When FeCeI6 in P-31m is calculated with r²SCAN+U+rVV10, the density of states effective mass for electrons is 19 m0, the effective DOS Nc (T = 300 K) is 2.2e+21 cm⁻³, the energy distance to the next-lowest conduction band with the same spin orientation is 0.03 eV, the hole effective mass is 1.4 m0, the effective hole mass for density of states calculations is 1.9 m0 and the VB effective density of states at room temperature is 6.6e+19 cm⁻³.
We ran DFT-r2SCAN on Au2Ba6S in Pnnm and found that its average net Bader charge per Ba atom is 0.90 e, its average net Bader charge per Au atom is -1.91 e and its average net Bader charge per S atom is -1.56 e.
We ran r²SCAN+rVV10 on AgTlSbBr5 in C2/c and found that its E above hull is 58 meV per atom, its E_coh is 2.60 eV/atom, its density is 5.34 g/cm³ and its SOC-corrected formation energy is -0.607 eV/atom.
We ran DFT-r2SCAN on In3Eu8 in P-1 and found that its average net Bader charge per Eu atom is 0.89 e and its average net Bader charge per In atom is -2.37 e.